DFT results

monoclinic SnTc(PO4)2 in C2/m by r2SCAN shifted to the HSE06 gap → refractive index at long wavelengths 1.97, electronic permittivity 3.90, refractive index at 589 nm 2.05, birefringence at long wavelengths 0.111, birefringence at 589 nm 0.147, Abbe number 16
monoclinic diselenium pentoxide in P21/c by r2SCAN+rVV10 shifted to the HSE06 gap → refractive index at long wavelengths 1.89, electronic permittivity 3.59, refractive index at 589 nm 1.94, birefringence at long wavelengths 0.159, birefringence at 589 nm 0.180, Abbe number 25
monoclinic C4H14CdCl2N2O5S in P21 by r2SCAN+rVV10 shifted to the HSE06 gap → refractive index at long wavelengths 1.63, electronic permittivity 2.67, refractive index at 589 nm 1.65, birefringence at long wavelengths 0.037, birefringence at 589 nm 0.040, Abbe number 58
cubic Ti-Ru-Al compound TiRuAl2 in F-43m by r2SCAN shifted to the HSE06 gap → refractive index at long wavelengths 4.99, electronic permittivity 24.9, refractive index at 589 nm 5.70, onset of direct absorption at 1 per μm 1.03 eV, calculated onset above band gap 0.17 eV, onset of direct absorption at 10 per μm 1.50 eV
CsV(SO4)2 in R-3 by r2SCAN+U shifted to the HSE06 gap → refractive index at long wavelengths 1.65, electronic permittivity 2.71, refractive index at 589 nm 1.67, birefringence at long wavelengths 0.011, birefringence at 589 nm 0.014, Abbe number 41
monoclinic sodium barium cerium chloride (Na2BaCeCl8) in P2/m by r2SCAN+rVV10 shifted to the HSE06 gap → refractive index at long wavelengths 1.92, electronic permittivity 3.68, refractive index at 589 nm 2.26, birefringence at long wavelengths 0.054, birefringence at 589 nm 0.184, onset of direct absorption at 1 per μm 1.99 eV
C3H5BrCuN3S in P21/c by r2SCAN+rVV10 shifted to the HSE06 gap → refractive index at long wavelengths 1.86, electronic permittivity 3.46, refractive index at 589 nm 1.92, birefringence at long wavelengths 0.221, birefringence at 589 nm 0.267, Abbe number 19
trigonal barium bismuth ruthenium oxide (BaBiRuO6) in P312 by r2SCAN shifted to the HSE06 gap → refractive index at long wavelengths 2.31, electronic permittivity 5.36, refractive index at 589 nm 2.78, birefringence at long wavelengths 0.349, birefringence at 589 nm 0.857, onset of direct absorption at 1 per μm 2.18 eV
tetragonal silver palladium gallium fluoride (AgPdGaF6) in P42nm by r2SCAN shifted to the HSE06 gap → refractive index at long wavelengths 1.68, electronic permittivity 2.84, refractive index at 589 nm 1.80, birefringence at long wavelengths 0.036, birefringence at 589 nm 0.052, onset of direct absorption at 1 per μm 2.65 eV
monoclinic silver bromide (AgBr5) in P21/m by r2SCAN+rVV10 shifted to the HSE06 gap → refractive index at long wavelengths 2.32, electronic permittivity 5.39, refractive index at 589 nm 2.73, birefringence at long wavelengths 0.941, birefringence at 589 nm 1.443, onset of direct absorption at 1 per μm 2.67 eV
Na2BeGeO4 in P21/c by r2SCAN shifted to the HSE06 gap → refractive index at long wavelengths 1.62, electronic permittivity 2.63, refractive index at 589 nm 1.64, birefringence at long wavelengths 0.012, birefringence at 589 nm 0.012, Abbe number 55
SrZnMnF6 in P312 by r2SCAN+U shifted to the HSE06 gap → refractive index at long wavelengths 1.46, electronic permittivity 2.12, refractive index at 589 nm 1.46, birefringence at long wavelengths 0.010, birefringence at 589 nm 0.011, Abbe number 84
triclinic lithium manganese titanium oxide (LiMn2TiO6) in P1 by r2SCAN+U shifted to the HSE06 gap → refractive index at long wavelengths 2.47, electronic permittivity 6.11, refractive index at 589 nm 2.76, birefringence at long wavelengths 0.117, birefringence at 589 nm 0.209, onset of direct absorption at 1 per μm 1.90 eV
orthorhombic lanthanum scandium tantalum oxide (La2ScTaO7) in Imma by r2SCAN shifted to the HSE06 gap → refractive index at long wavelengths 2.05, electronic permittivity 4.20, refractive index at 589 nm 2.09, birefringence at long wavelengths 0.041, birefringence at 589 nm 0.045, Abbe number 37
ZnNiCr4O8 in Cm by r2SCAN+U shifted to the HSE06 gap → refractive index at long wavelengths 2.10, electronic permittivity 4.40, refractive index at 589 nm 2.15, birefringence at long wavelengths 0.011, birefringence at 589 nm 0.014, Abbe number 28
Li2SrCoO4 in I-42m by r2SCAN+U shifted to the HSE06 gap → refractive index at long wavelengths 2.02, electronic permittivity 4.07, refractive index at 589 nm 2.14, birefringence at long wavelengths 0.015, birefringence at 589 nm 0.015, Abbe number 9.6
SrCeS3 in Pnma by r2SCAN shifted to the HSE06 gap → refractive index at long wavelengths 2.77, electronic permittivity 7.70, refractive index at 589 nm 3.45, birefringence at long wavelengths 0.090, birefringence at 589 nm 0.302, onset of direct absorption at 1 per μm 1.74 eV
monoclinic BeBrF in P21/c by r2SCAN+rVV10 shifted to the HSE06 gap → refractive index at long wavelengths 1.63, electronic permittivity 2.66, refractive index at 589 nm 1.65, birefringence at long wavelengths 0.157, birefringence at 589 nm 0.167, Abbe number 51
monoclinic C8H8OS2 in P21 by r2SCAN+rVV10 shifted to the HSE06 gap → refractive index at long wavelengths 1.88, electronic permittivity 3.53, refractive index at 589 nm 1.93, birefringence at long wavelengths 0.225, birefringence at 589 nm 0.253, Abbe number 24
n-decane (C10H22) by r2SCAN+rVV10 shifted to the HSE06 gap → refractive index at long wavelengths 1.58, electronic permittivity 2.49, refractive index at 589 nm 1.59, birefringence at long wavelengths 0.019, birefringence at 589 nm 0.021, Abbe number 70
monoclinic C2H14N2O16P4Sc2 in P2/c by r2SCAN+rVV10 shifted to the HSE06 gap → refractive index at long wavelengths 1.62, electronic permittivity 2.62, refractive index at 589 nm 1.63, birefringence at long wavelengths 0.044, birefringence at 589 nm 0.045, Abbe number 70
cubic sodium nickel chloride (Na6NiCl8) in Fm-3m by r2SCAN+U shifted to the HSE06 gap → refractive index at long wavelengths 1.60, electronic permittivity 2.58, refractive index at 589 nm 1.62, Abbe number 44, onset of direct absorption at 1 per μm 4.82 eV, calculated onset above band gap 0.18 eV
triclinic Li2PdP4O12 in P-1 by r2SCAN shifted to the HSE06 gap → refractive index at long wavelengths 1.64, electronic permittivity 2.68, refractive index at 589 nm 1.66, birefringence at long wavelengths 0.129, birefringence at 589 nm 0.145, Abbe number 47
monoclinic potassium strontium lanthanum selenide (KSr2LaSe4) in P2/m by r2SCAN+rVV10 shifted to the HSE06 gap → refractive index at long wavelengths 2.26, electronic permittivity 5.10, refractive index at 589 nm 2.41, birefringence at long wavelengths 0.086, birefringence at 589 nm 0.115, onset of direct absorption at 1 per μm 3.16 eV
cubic cesium potassium ytterbium bromide (Cs2KYbBr6) in Fm-3m by r2SCAN+rVV10 shifted to the HSE06 gap → refractive index at long wavelengths 1.66, electronic permittivity 2.77, refractive index at 589 nm 1.71, Abbe number 13, onset of direct absorption at 1 per μm 2.84 eV, calculated onset above band gap 0.00 eV
triclinic C7H10B2O5 in P-1 by r2SCAN+rVV10 shifted to the HSE06 gap → refractive index at long wavelengths 1.69, electronic permittivity 2.85, refractive index at 589 nm 1.73, birefringence at long wavelengths 0.303, birefringence at 589 nm 0.341, Abbe number 25
orthorhombic K2SnCl4·H2O in Pnma by r2SCAN shifted to the HSE06 gap → refractive index at long wavelengths 1.76, electronic permittivity 3.10, refractive index at 589 nm 1.80, birefringence at long wavelengths 0.051, birefringence at 589 nm 0.062, Abbe number 24
FeV2S4 in P1 by r2SCAN shifted to the HSE06 gap → refractive index at long wavelengths 3.84, electronic permittivity 14.7, refractive index at 589 nm 3.58, birefringence at long wavelengths 0.533, birefringence at 589 nm 0.666, onset of direct absorption at 1 per μm 1.30 eV
monoclinic Sr3O2I2 in C2/m by r2SCAN+rVV10 shifted to the HSE06 gap → refractive index at long wavelengths 1.91, electronic permittivity 3.63, refractive index at 589 nm 1.95, birefringence at long wavelengths 0.074, birefringence at 589 nm 0.084, Abbe number 28
monoclinic CsMnGa2(PO4)3·2H2O in C2/c by r2SCAN+U shifted to the HSE06 gap → refractive index at long wavelengths 1.62, electronic permittivity 2.61, refractive index at 589 nm 1.63, birefringence at long wavelengths 0.030, birefringence at 589 nm 0.030, Abbe number 72
monoclinic thallium uranium oxide (Tl2U2O7) in C2/m by r2SCAN shifted to the HSE06 gap → refractive index at long wavelengths 2.10, electronic permittivity 4.41, refractive index at 589 nm 2.17, birefringence at long wavelengths 0.173, birefringence at 589 nm 0.173, Abbe number 19
monoclinic KBi(CO3)2 in C2/c by r2SCAN shifted to the HSE06 gap → refractive index at long wavelengths 1.76, electronic permittivity 3.11, refractive index at 589 nm 1.79, birefringence at long wavelengths 0.131, birefringence at 589 nm 0.139, Abbe number 38